First-principles data

a-GaZnO (Ga:Zn = 2:1), Zn atom (neighbours O at 1.91, 2.00 and 2.02 Å; nearest metal Ga at 2.70 Å; 3.17 Å from the defect) at an O vacancy holding one H (charge 0; as H on metal; the missing O was bonded to 2 Ga and 1 Zn; nearest metals Ga at 1.8 Å, Zn at 2.0 Å, Ga at 2.4 Å, Ga at 2.6 Å and Zn at 3.2 Å) / LAK on r2SCAN geometries (remark: a learned potential made the glass; it may ionize in a larger cell; this form is never the stable one in HSE06) / net s spin on the atom (in its PAW sphere): 0.033 electrons / net p spin on the atom (in its PAW sphere): 0.041 electrons / net d spin on the atom (in its PAW sphere): 0.019 electrons
a-InGaZnO$_{4}$ (low density, 4.75 g/cc), Zn atom (neighbours O at 1.83, 1.85 and 2.40 Å; nearest metal In at 2.80 Å; 2.42 Å from the defect) at an O vacancy holding one H (charge 0; as H on metal; the missing O was bonded to 2 In and 1 Zn; nearest metals In at 1.6 Å, Zn at 2.4 Å, In at 2.4 Å, Ga at 3.0 Å and In at 3.7 Å) / DFT-r2SCAN (remark: a learned potential made the glass; it may ionize in a larger cell; this form is never the stable one in HSE06) / net s spin on the atom (in its PAW sphere): 0.028 electrons / net p spin on the atom (in its PAW sphere): 0.045 electrons / net d spin on the atom (in its PAW sphere): 0.022 electrons
a-GaZnO (Ga:Zn = 5:1), Zn atom (neighbours O at 1.97, 1.98, 1.99, 2.20 and 2.33 Å; nearest metal Ga at 2.90 Å; 4.15 Å from the defect) at an O vacancy with one H 2.5 Å away (charge 0; as H on metal; the missing O was bonded to 2 Ga and 1 Zn; the metals nearest to the vacant site are Ga at 1.7 Å, Ga at 1.8 Å, Zn at 2.4 Å, Ga at 2.9 Å and Ga at 3.1 Å) / LAK on r2SCAN geometries (remark: a learned potential made the glass; this form is never the stable one in HSE06) / net s spin on the atom (in its PAW sphere): 0.002 electrons / net p spin on the atom (in its PAW sphere): 0.002 electrons / net d spin on the atom (in its PAW sphere): 0.002 electrons
a-InGaO (In:Ga = 1:2), Ga atom (neighbours O at 1.82, 1.89 and 1.89 Å; H at 1.58 Å; nearest metal In at 2.87 Å; 1.58 Å from the defect) at an O vacancy holding one H (charge 0; as H on metal; the missing O was bonded to 1 In and 2 Ga; nearest metals Ga at 1.8 Å, Ga at 1.9 Å, In at 2.5 Å, In at 3.3 Å and Ga at 3.4 Å) / DFT-r2SCAN (remark: a learned potential made the glass; this form is never the stable one in HSE06) / net s spin on the atom (in its PAW sphere): 0.034 electrons / net p spin on the atom (in its PAW sphere): 0.036 electrons / net d spin on the atom (in its PAW sphere): 0.002 electrons
non-crystalline In–Ga–Zn oxide with [In]:[Ga]:[Zn] = 1:3:6, O atom (neighbours Ga at 1.86 Å (which has 3 O), Zn at 1.93 Å (5 O), Zn at 1.99 Å (4 O); 3.92 Å from the defect) at an O vacancy holding one H (charge 0; as H on metal; the missing O was bonded to 2 Ga and 2 Zn; nearest metals Ga at 1.8 Å, Ga at 2.1 Å, Zn at 2.5 Å, Zn at 2.9 Å and Zn at 2.9 Å) / DFT-r2SCAN (remark: a learned potential made the glass; this form is never the stable one in HSE06) / net s spin on the atom (in its PAW sphere): 0.007 electrons / net p spin on the atom (in its PAW sphere): 0.073 electrons
non-crystalline In–Ga–Zn oxide with [In]:[Ga]:[Zn] = 1:1:2, O atom (neighbours Zn at 2.15 Å (which has 4 O), In at 2.15 Å (6 O), In at 2.17 Å (6 O), In at 2.18 Å (4 O); 3.43 Å from the defect) at an O vacancy holding one H (charge 0; as H on metal; the missing O was bonded to 3 In and 1 Zn; nearest metals Zn at 1.9 Å, In at 2.0 Å, In at 2.3 Å, In at 2.6 Å and Zn at 3.7 Å) / HSE06 on r2SCAN geometries (remark: a learned potential made the glass; it may ionize in a larger cell; this form is never the stable one in HSE06) / net s spin on the atom (in its PAW sphere): 0.008 electrons / net p spin on the atom (in its PAW sphere): 0.053 electrons
non-crystalline In–Ga–Zn oxide with [In]:[Ga]:[Zn] = 1:3:2, In atom (neighbours O at 2.02, 2.15, 2.15 and 2.61 Å; nearest metal Ga at 2.94 Å; 2.02 Å from the defect) with the most spin in its sphere at an O vacancy with one H 2.4 Å away (charge 0; as H on metal; the missing O was bonded to 2 In, 1 Ga and 1 Zn; the metals nearest to the vacant site are In at 2.0 Å, In at 2.1 Å, Ga at 2.2 Å, Zn at 2.5 Å and Zn at 3.6 Å) / HSE06 on r2SCAN geometries (remark: a learned potential made the glass; this form is never the stable one in HSE06) / net s spin on the atom (in its PAW sphere): 0.164 electrons / net p spin on the atom (in its PAW sphere): 0.089 electrons / net d spin on the atom (in its PAW sphere): 0.004 electrons
non-crystalline In–Ga–Zn oxide with [In]:[Ga]:[Zn] = 1:4:1, Ga atom (neighbours O at 1.87, 1.88, 2.00 and 2.17 Å; H at 1.68 Å; nearest metal Ga at 2.94 Å; 1.68 Å from the defect) at an O vacancy holding one H (charge 0; as H on metal; the missing O was bonded to 1 In, 1 Ga and 1 Zn; nearest metals In at 1.9 Å, Ga at 1.9 Å, Zn at 2.3 Å, Ga at 3.5 Å and Ga at 3.7 Å) / HSE06 on r2SCAN geometries (remark: a learned potential made the glass; it may ionize in a larger cell; this form is never the stable one in HSE06) / net s spin on the atom (in its PAW sphere): 0.025 electrons / net p spin on the atom (in its PAW sphere): 0.028 electrons / net d spin on the atom (in its PAW sphere): 0.005 electrons